DFT results

Q: What does PET-OMat-S (machine-learned potential) give for CsCN (R3m, no. 160)?
A: The formation energy from the elements is -0.33 eV atom⁻¹.
Experiment gives CsCN (Pm-3m) a formation enthalpy of -121 kJ/mol, or -0.418 eV/atom (298.15 K).

Task: estimate the DFT-r2SCAN result for Al2NiSe4 (C2/m, no. 12) (remark: not the ground state; doubtful).
Answer: formation energy from the elements -0.65 eV atom⁻¹

Q: What does DFT-PBEsol give for BaGe2Te3 (P-3m1, no. 164)?
A: The harmonic average of the effective mass of holes over crystal directions is 0.741 mₑ.

Task: estimate the DFT-r2SCAN result for FeSn2 (Fddd) (spins alternating (010) planes).
Answer: density of states within about 0.4 eV of the Fermi energy 0.585 states/eV per atom and maximum site-projected spin moment 2.149 μB
As measured, FeSn2 (C16 (CuAl2 type), I4/mcm) has an ordered moment of 1.64 μB (for Fe, 5 K).

Task: estimate the DFT (LDA) result for HfZrO4 (P21/c) (remark: doubtful: it includes the strain energy of another functional's geometry).
Answer: formation energy from the elements -3.84 eV atom⁻¹

Q: What does SevenNet-0 (machine-learned potential) give for TaMoSi2C4 (P3m1)?
A: The formation energy from the elements is -0.04 eV atom⁻¹.

Task: estimate the DFT-PBEsol result for ZrMoCN (P4mm, no. 99).
Answer: density of states within about 0.2 eV of the Fermi energy 0.544 states/eV per atom

Q: What does PET-OMat-S (machine-learned potential) give for CrSb2Se6 (R3, no. 146) (remark: doubtful: it includes the strain energy of another functional's geometry)?
A: The formation energy from the elements is -0.17 eV atom⁻¹.

Q: What does DFT-HSE06 give for PbAu3La4 (Pmm2, no. 25)?
A: The density of states within about 0.2 eV of the Fermi energy is 0.768 states/eV per atom, the GH is 14.15 GPa, the VRH-averaged elastic modulus E is 39.40 GPa, the Poisson's ratio (Voigt–Reuss–Hill average) is 0.392, the longitudinal wave velocity of the polycrystalline aggregate is 2.888 km s⁻¹ and the polycrystalline transverse sound velocity is 1.218 km s⁻¹.

Task: estimate the DFT-r2SCAN result for Mn2FeAs (F-43m) (+0.5% uniaxial strain along [111]) (remark: doubtful).
Answer: density of states within about 0.2 eV of the Fermi energy 0.429 states/eV per atom, avg. Fermi velocity vF 2.758 10⁵ m/s, spin polarization near the Fermi level 97.37 % and maximum site-projected spin moment 3.016 μB

Q: What does DFT-HSE06 give for PbCs2Br4 (C2/m, no. 12) (constrained to the Rb2PbBr4 lattice)?
A: The calculated smallest valence-to-conduction band gap at the same k-point is 3.999 eV.

Q: What does DFT (LDA) give for CdLa2S4 (Fd-3m, no. 227)?
A: The harmonic average of the effective mass of holes over crystal directions is 0.629 mₑ.